Q: What does HSE06 ΔSCF on r²SCAN+rVV10 geometries give for a C atom (bonded to H, 2 C and Mg; C-C 1.40 to 1.43 Å, C-Mg 2.42 Å) of intact adsorbed MgCp2 on a-Al₂O₃ (7.2 F/nm²) (coverage 0.90 per nm²) (remark: not checked against measurements; one small patch, and a learned potential made the glass; the surface is metastable, as it has a lower form; partly dissociated, with a bond stretched by over 18%; a bond of the surface opens)?
A: The C 1s binding energy shift relative to C bonded to H, 2 C and Mg in gas-phase MgCp2 is 0.89 eV.

Q: What does PBEsol ΔSCF on r²SCAN+rVV10 geometries give for a C atom (in a molecule with no bond to the surface; bonded to H, 2 C and Ru; one of 5 alike) of intact adsorbed (2,4-dimethylpentadienyl)(ethylcyclopentadienyl)ruthenium on amorphous SiO₂ bearing 4.1 OH groups per square nanometer (coverage 0.69 per nm²) (remark: not checked against measurements; one small patch, and a learned potential made the glass; the surface is metastable, as it has a lower form)?
A: The core-level C 1s binding-energy shift (relative to C bonded to H, 2 C and Ru in gaseous Ru(EtCp)(dmpd), a mean over 5 such atoms) is -0.03 eV.

Q: What does PBEsol ΔSCF on r²SCAN+rVV10 geometries give for a C atom (in C2F3O2; bonded to 2 O and C) of reacted CF3COOH (split into C2F3O2 (on Hf) and H (on O)) on clean (1̄11)-oriented monoclinic HfO₂ surface (coverage 0.76 per nm²) (remark: not checked against measurements; other products may be lower; less sure, as electrons probably drifted into a level that the hole pulls down)?
A: The C 1s core-level shift with respect to C bound to 2 O and another C in gaseous CF₃COOH is -2.18 eV.

Task: estimate the r²SCAN ΔSCF on r²SCAN+rVV10 geometries result for a C atom (bonded to 3 H and C; C-C 1.54 Å; one of 2 alike) of intact adsorbed AlEt3 on hydroxylated monoclinic ZrO2(-111), with 4.5 bridging OH per nm² (coverage 0.75 per nm²) (remark: not checked against measurements; a bond of the surface opens).
Answer: ΔBE(C 1s) vs. C bonded to 3 H and C in AlEt3(g) -1.26 eV, initial-state C 1s core-level binding-energy shift (reference: C bonded to 3 H and C in gaseous AlEt3) -0.41 eV and final-state (screening) contribution to the C 1s binding-energy shift relative to C bonded to 3 H and C in gaseous AlEt3 -0.85 eV